Computed values

According to r2SCAN meta-GGA, HfNbFe3Rh in P4mm (remark: the magnetic order is undecided) has a magnetization M of 0.0 μB/atom. At the r2SCAN meta-GGA level, Mn3P2 in P-3m1 shows a magnetization M of 0.0 μB/atom. According to r2SCAN+U, CaMg3VO5 in R3m has a magnetization M of 0.0 μB/atom. According to r2SCAN meta-GGA, TiPtCu2 in I4/mmm has a magnetization M of 0.0 μB/atom. According to r2SCAN meta-GGA, V2FeH6 in I4/mmm has a magnetization M of 0.0 μB/atom. According to r2SCAN meta-GGA, TaRu16Si15 in P4/mmm has a magnetization M of 0.0 μB/atom. According to r2SCAN meta-GGA, Ba2As in I-42d has a magnetization M of 0.0 μB/atom. According to r2SCAN+rVV10, GaSnTaS5 in P-1 has a magnetization M of 0.0 μB/atom. At the r2SCAN meta-GGA level, Ga2GeWN4 in P3m1 shows a magnetization M of 0.0 μB/atom. According to r2SCAN meta-GGA, Hf3Si5 in P-62m has a magnetization M of 0.0 μB/atom. According to r2SCAN meta-GGA, AcAgAlNbO6 in R3 has a magnetization M of 0.0 μB/atom. According to r2SCAN+rVV10, Ga2Ge3Bi5 in P1 has a magnetization M of 0.0 μB/atom.